Computed values

Task: estimate the DFT (LDA) result for Li3PO4 [P-3m1].
Answer: electron effective mass m* 0.67 m0

Q: What does r2SCAN+rVV10 give for HfAuAl [P-6m2]?
A: The density of states within about 0.2 eV of the Fermi energy is 0.442 states/eV per atom, the ⟨v_F⟩ is 5.525 10⁵ m/s, the Drude plasma energy ħω_p averaged over directions is 4.679 eV, the free-carrier plasma energy in the ab plane is 4.094 eV, the c-axis unscreened plasma energy is 5.671 eV and the bulk resistivity × MFP, directional mean is 13.69 10⁻¹⁶ Ω m².

Task: estimate the vdW-DF3-opt2 result for InGa2Al3P6 [P3m1].
Answer: calculated band-gap energy 1.00 eV

Task: estimate the PET-OMAD-S (machine-learned potential) result for Pt2SSe [P-4m2] (uniaxially strained by -1% along [110]).
Answer: lowest optical phonon frequency at Γ (imaginary shown as negative) 96.08 cm⁻¹

Task: estimate the hybrid DFT (HSE06) result for HfPt2Au [I4/mmm] ((001) plane strained biaxially by +1%) (remark: without LO-TO splitting).
Answer: highest Γ-point phonon frequency 148 cm⁻¹

Task: estimate the rev-vdW-DF2 result for La4Ga4SeS [C2/m].
Answer: density of states within about 0.2 eV of the Fermi energy 0.356 states/eV per atom

Q: What does DFT (PBEsol) give for LuWO4 [P2/c]?
A: The mean atomic volume is 11.7 Å³ per atom.

Q: What does PET-OMat-S (machine-learned potential) give for Zr4SiSn [I422]?
A: The K_0 is 116 GPa.

Task: estimate the DFT (LDA) result for Ba2IrAgC [P4/mmm].
Answer: density of states within about 0.2 eV of the Fermi energy 0.441 states/eV per atom

Q: What does HSE06+BSE give for Mg4ZnO5 [R-3m] (+1.6% biaxial strain in the (0001) plane)?
A: The exciton binding energy (lowest direct state) is 0.622 eV and the index of refraction at 589 nm (excitons included) is 1.877.

Task: estimate the r2SCAN+D3(BJ) result for 3R-NbS2 (+2.25% [11-20]/[1-100] shear strain).
Answer: density of states within about 0.2 eV of the Fermi energy 0.911 states/eV per atom, ⟨v_F⟩ 2.212 10⁵ m/s, strain-induced change in total energy 1.850 meV atom⁻¹ and shearing stress 1.344 GPa

Q: What does hybrid DFT (HSE06) give for NaLiBe2Sb2 [P-3m1] (uniaxially strained by +3.6% along [11-20])?
A: The lowest optical phonon frequency at Γ (imaginary shown as negative) is 52.76 cm⁻¹.

Task: estimate the DFT (r2SCAN) result for ScCo4Zn [F-43m] (uniaxially strained by +4.5% along [111]).
Answer: lowest optical phonon frequency at Γ (imaginary shown as negative) 114.1 cm⁻¹

Q: What does hybrid DFT (HSE06) give for Zr2LiS4 [P2/m] (in the Zr2InS4 lattice)?
A: The calculated band-gap energy is 0.00 eV.

Q: What does PET-MAD-S 1.6 (machine-learned potential) give for NaCuC2 [P4/mmm]?
A: The K_0 is 46 GPa.

Task: estimate the DFT (LDA) result for W2Rh3Zn [P4/mmm].
Answer: density of states within about 0.2 eV of the Fermi energy 0.503 states/eV per atom